Formula  Symmetry  Method  Spin splitting of the valence band [meV]  k-linear spin-splitting coefficient of the valence band [eV Å]  Conduction-band spin splitting Δc [meV]  SOC-induced spin-splitting parameter α (conduction band) [eV Å]
Re3S4Cl  P21/c  r2SCAN+SOC  0.00  0.00  0.00  0.00